Calculated properties

* Ag3BiSe4 (space group C2/m, No. 12): AM05 enthalpy of formation -0.12 eV per atom
* Cd3HgSe4 (space group P-43m): r2SCAN enthalpy of formation -0.62 eV per atom
* Hg4TeSe3 (space group P-43m, No. 215): PBEsol enthalpy of formation -0.19 eV per atom
* Ba2AgAuO4 (space group C2/m, No. 12): r2SCAN+D4 enthalpy of formation -1.60 eV per atom
* LiNaSO4 (space group I-4, No. 82): r2SCAN enthalpy of formation -1.99 eV per atom
* CaCo2SiPb (space group I4mm, No. 107): MACE-MPA-0 (machine-learned potential) enthalpy of formation -0.21 eV per atom
* LaGe2TaO8 (space group I-4, No. 82): LDA (remark: doubtful: it includes the strain energy of another functional's geometry) enthalpy of formation -2.70 eV per atom
* CsBeBr3 (space group Cmc21, No. 36): PBEsol+D3(BJ) (remark: doubtful: it includes the strain energy of another functional's geometry) enthalpy of formation -1.63 eV per atom